{"compound": "amorphous ternary oxide containing indium and gallium in a mole ratio of 1 to 1", "system": "Ga atom (bonded to 4 O; 3.92 Å from the defect) at interstitial H (charge +1; as a hydroxyl; nearest metals In at 2.7 Å, Ga at 2.7 Å, In at 2.7 Å, Ga at 2.8 Å and In at 2.9 Å)", "method": "LAK on r2SCAN geometries", "remark": "such values missed their lab check; a learned potential made the glass; includes a lasting rearrangement of the glass", "⁷¹Ga quadrupole coupling C_Q (eQV_zz/h) [MHz]": 8.6}
{"compound": "InGaZnO4 in the amorphous phase", "system": "Ga atom (bonded to 4 O at 1.83 to 1.87 Å), no defects, quench #7", "method": "LAK on r2SCAN geometries", "remark": "such values missed their lab check; a learned potential made the glass", "⁷¹Ga quadrupole coupling C_Q (eQV_zz/h) [MHz]": -12.5}
{"compound": "amorphous Ga-Zn oxide (Ga:Zn = 2:1)", "system": "Ga atom (bonded to 4 O at 1.82 to 1.93 Å) (the lower in coupling of 2 such), defect-free, quenched sample 2", "method": "r2SCAN with semicore states", "remark": "such values missed their lab check; a learned potential made the glass", "⁷¹Ga quadrupole coupling C_Q (eQV_zz/h) [MHz]": 24.9}
{"compound": "Ga2O3 in the amorphous phase", "system": "Ga atom (bonded to 4 O; 3.60 Å from the defect) at interstitial H (charge -1; as H on metal; nearest metals Ga at 1.6 Å, Ga at 2.8 Å, Ga at 2.9 Å, Ga at 3.0 Å and Ga at 3.2 Å)", "method": "LAK on r2SCAN geometries", "remark": "such values missed their lab check; a learned potential made the glass; usually not the lowest form at this charge", "⁷¹Ga quadrupole coupling C_Q (eQV_zz/h) [MHz]": 5.6}
{"compound": "amorphous In-Ga-Zn oxide (In:Ga:Zn = 1:1:2)", "system": "Ga atom (bonded to 4 O at 1.83 to 1.88 Å), defect-free, quenched sample 6", "method": "r2SCAN with semicore states", "remark": "such values missed their lab check; a learned potential made the glass", "⁷¹Ga quadrupole coupling C_Q (eQV_zz/h) [MHz]": -12.2}
{"compound": "amorphous ternary oxide containing gallium and zinc in a mole ratio of 5 to 1", "system": "Ga atom (bonded to 5 O; 2.57 Å from the defect) at interstitial H (charge +1; as a hydroxyl; nearest metals Zn at 2.4 Å, Ga at 2.6 Å, Ga at 2.6 Å, Zn at 2.8 Å and Zn at 2.8 Å)", "method": "DFT (r2SCAN)", "remark": "such values missed their lab check; a learned potential made the glass", "⁷¹Ga quadrupole coupling C_Q (eQV_zz/h) [MHz]": 8.4, "asymmetry ηQ of the quadrupole coupling tensor": 0.52}
{"compound": "amorphous In-Ga-Zn-O (In:Ga:Zn = 1:3:2)", "system": "Ga atom (bonded to 5 O; 3.57 Å from the defect) at interstitial H (charge -1; as H on metal; nearest metals Zn at 1.9 Å, In at 1.9 Å, Ga at 2.6 Å, In at 2.8 Å and Zn at 2.8 Å)", "method": "DFT (r2SCAN)", "remark": "such values missed their lab check; a learned potential made the glass; usually not the lowest form at this charge; includes a lasting rearrangement of the glass; the sign means little, as η is near 1", "⁷¹Ga quadrupole coupling C_Q (eQV_zz/h) [MHz]": 14.6, "asymmetry ηQ of the quadrupole coupling tensor": 0.98}
{"compound": "amorphous In-Ga-Zn-O (In:Ga:Zn = 2:2:1)", "system": "Ga atom (bonded to 5 O; 2.47 Å from the defect) at interstitial H (charge +1; as a hydroxyl; nearest metals Ga at 2.4 Å, In at 2.5 Å, Ga at 2.5 Å, Zn at 2.6 Å and Ga at 2.9 Å)", "method": "DFT (r2SCAN)", "remark": "such values missed their lab check; a learned potential made the glass", "⁷¹Ga quadrupole coupling C_Q (eQV_zz/h) [MHz]": 16.8, "asymmetry ηQ of the quadrupole coupling tensor": 0.53}
{"compound": "amorphous ternary oxide containing indium and gallium in a mole ratio of 1 to 5", "system": "Ga atom (bonded to 4 O; 3.33 Å from the defect) (the higher in coupling of 2 such) at an O vacancy (charge +2; the missing O was bonded to 3 Ga; nearest metals Ga at 2.0 Å, Ga at 2.1 Å, Ga at 2.5 Å, In at 3.0 Å and Ga at 3.3 Å)", "method": "LAK on r2SCAN geometries", "remark": "such values missed their lab check; a learned potential made the glass", "⁷¹Ga quadrupole coupling C_Q (eQV_zz/h) [MHz]": 17.1}
{"compound": "amorphous In-Ga-Zn-O (In:Ga:Zn = 1:3:6)", "system": "Ga atom (bonded to 4 O at 1.80 to 1.87 Å) (the 2nd highest in coupling of 4 such), no defects, quench #3", "method": "HSE06 on r2SCAN geometries", "remark": "such values missed their lab check; a learned potential made the glass", "⁷¹Ga quadrupole coupling C_Q (eQV_zz/h) [MHz]": 19.3}
{"compound": "amorphous In-Ga-Zn-O (In:Ga:Zn = 2:3:1)", "system": "Ga atom (bonded to 5 O; 2.51 Å from the defect) at an O vacancy holding two H (charge +2; as one H on metal and a hydroxyl; the missing O was bonded to 1 In and 2 Ga; nearest metals Ga at 2.0 Å, In at 2.0 Å, Ga at 2.5 Å, Zn at 3.5 Å and Ga at 3.5 Å)", "method": "LAK on r2SCAN geometries", "remark": "such values missed their lab check; a learned potential made the glass", "⁷¹Ga quadrupole coupling C_Q (eQV_zz/h) [MHz]": -10.2}
{"compound": "amorphous In-Ga-Zn oxide (In:Ga:Zn = 4:2:3)", "system": "Ga atom (bonded to 4 O; 3.94 Å from the defect) at interstitial H (charge +1; as a hydroxyl; nearest metals Ga at 2.5 Å, In at 2.5 Å, In at 2.6 Å, Ga at 2.7 Å and In at 2.8 Å)", "method": "DFT (r2SCAN)", "remark": "such values missed their lab check; a learned potential made the glass", "⁷¹Ga quadrupole coupling C_Q (eQV_zz/h) [MHz]": 14.4, "asymmetry ηQ of the quadrupole coupling tensor": 0.62}
{"compound": "amorphous In-Ga-Zn-O (In:Ga:Zn = 1:4:1)", "system": "Ga atom (bonded to 5 O; 3.62 Å from the defect) at interstitial H (charge -1; as H on metal; nearest metals Zn at 1.6 Å, Ga at 1.8 Å, Ga at 2.7 Å, Ga at 3.4 Å and Ga at 3.4 Å)", "method": "DFT (r2SCAN)", "remark": "such values missed their lab check; a learned potential made the glass; usually not the lowest form at this charge", "⁷¹Ga quadrupole coupling C_Q (eQV_zz/h) [MHz]": -18.0, "asymmetry ηQ of the quadrupole coupling tensor": 0.26}
{"compound": "amorphous ternary oxide containing indium and gallium in a mole ratio of 3 to 1", "system": "Ga atom (bonded to 5 O; 3.84 Å from the defect) at an O vacancy (charge +2; the missing O was bonded to 3 In and 1 Ga; nearest metals Ga at 1.9 Å, In at 2.3 Å, In at 2.5 Å, In at 2.5 Å and In at 3.4 Å)", "method": "LAK on r2SCAN geometries", "remark": "such values missed their lab check; a learned potential made the glass; includes a lasting rearrangement of the glass", "⁷¹Ga quadrupole coupling C_Q (eQV_zz/h) [MHz]": 17.5}
{"compound": "amorphous In-Ga-Zn oxide (In:Ga:Zn = 2:1:1)", "system": "Ga atom (bonded to 5 O at 1.87 to 2.02 Å), defect-free, quenched sample 3", "method": "LAK on r2SCAN geometries", "remark": "such values missed their lab check; a learned potential made the glass; the sign means little, as η is near 1", "⁷¹Ga quadrupole coupling C_Q (eQV_zz/h) [MHz]": 16.9}
{"compound": "amorphous In-Ga-Zn-O (In:Ga:Zn = 3:1:2)", "system": "Ga atom (bonded to 4 O; 3.09 Å from the defect) at an O vacancy (charge +2; the missing O was bonded to 1 In, 1 Ga and 2 Zn; nearest metals Zn at 2.6 Å, Zn at 2.9 Å, Ga at 3.1 Å, In at 3.1 Å and In at 3.4 Å)", "method": "HSE06 on r2SCAN geometries", "remark": "such values missed their lab check; a learned potential made the glass; includes a lasting rearrangement of the glass; the sign means little, as η is near 1", "⁷¹Ga quadrupole coupling C_Q (eQV_zz/h) [MHz]": 11.7}
{"compound": "amorphous In-Ga-Zn-O (In:Ga:Zn = 5:1:3)", "system": "Ga atom (neighbours O at 1.89, 1.91, 1.98 and 2.11 Å; H at 1.61 Å; nearest metal In at 2.99 Å; 1.61 Å from the defect) at an O vacancy holding one H (charge -1; as H on metal; the missing O was bonded to 1 Ga and 2 Zn; nearest metals In at 1.6 Å, In at 1.8 Å, Zn at 1.9 Å, Zn at 3.5 Å and In at 3.6 Å)", "method": "DFT (r2SCAN)", "remark": "such values missed their lab check; a learned potential made the glass; it may ionize in a larger cell; metals trap two of the electrons, and in HSE06 such forms are almost never as stable as charge +1", "⁷¹Ga quadrupole coupling C_Q (eQV_zz/h) [MHz]": 10.2, "asymmetry ηQ of the quadrupole coupling tensor": 0.82}
{"compound": "amorphous In-Ga-Zn-O (In:Ga:Zn = 2:1:2)", "system": "Ga atom (bonded to 4 O at 1.79 to 1.87 Å) (the lower in coupling of 2 such), no defects, quench #4", "method": "HSE06 on r2SCAN geometries", "remark": "such values missed their lab check; a learned potential made the glass", "⁷¹Ga quadrupole coupling C_Q (eQV_zz/h) [MHz]": -22.4}
{"compound": "amorphous ternary oxide containing indium and gallium in a mole ratio of 1 to 2", "system": "Ga atom (bonded to 4 O; to 5 O without the defect; 1.79 Å from the defect) at an O vacancy (charge +2; the missing O was bonded to 1 In and 2 Ga; nearest metals Ga at 1.8 Å, Ga at 2.2 Å, In at 2.7 Å, Ga at 3.5 Å and Ga at 3.5 Å)", "method": "LAK on r2SCAN geometries", "remark": "such values missed their lab check; a learned potential made the glass; includes a lasting rearrangement of the glass", "⁷¹Ga quadrupole coupling C_Q (eQV_zz/h) [MHz]": 17.0}
{"compound": "amorphous ternary oxide containing gallium and zinc in a mole ratio of 1 to 1", "system": "Ga atom (bonded to 4 O at 1.83 to 1.87 Å) (the higher in coupling of 2 such), no defects, quench #1", "method": "HSE06 on r2SCAN geometries", "remark": "such values missed their lab check; a learned potential made the glass", "⁷¹Ga quadrupole coupling C_Q (eQV_zz/h) [MHz]": 6.0}
{"compound": "amorphous In-Ga-Zn-O (In:Ga:Zn = 1:2:1)", "system": "Ga atom (bonded to 4 O; 3.57 Å from the defect) at interstitial H (charge -1; as H on metal; nearest metals Zn at 1.5 Å, Ga at 2.1 Å, In at 3.3 Å, Zn at 3.4 Å and Ga at 3.5 Å)", "method": "DFT (r2SCAN)", "remark": "such values missed their lab check; a learned potential made the glass; usually not the lowest form at this charge; includes a lasting rearrangement of the glass", "⁷¹Ga quadrupole coupling C_Q (eQV_zz/h) [MHz]": -25.7, "asymmetry ηQ of the quadrupole coupling tensor": 0.34}
{"compound": "amorphous In-Ga-Zn-O (In:Ga:Zn = 1:1:4)", "system": "Ga atom (bonded to 4 O; 3.97 Å from the defect) at an O vacancy (charge 0; the missing O was bonded to 1 In, 1 Ga and 1 Zn; nearest metals Ga at 1.4 Å, Zn at 1.5 Å, In at 2.8 Å, Ga at 3.3 Å and Zn at 3.5 Å)", "method": "LAK on r2SCAN geometries", "remark": "such values missed their lab check; a learned potential made the glass", "⁷¹Ga quadrupole coupling C_Q (eQV_zz/h) [MHz]": 13.2}
{"compound": "amorphous In-Ga-Zn-O (In:Ga:Zn = 3:1:1)", "system": "Ga atom (bonded to 4 O at 1.81 to 1.95 Å), no defects, quench #4", "method": "LAK on r2SCAN geometries", "remark": "such values missed their lab check; a learned potential made the glass", "⁷¹Ga quadrupole coupling C_Q (eQV_zz/h) [MHz]": 33.4}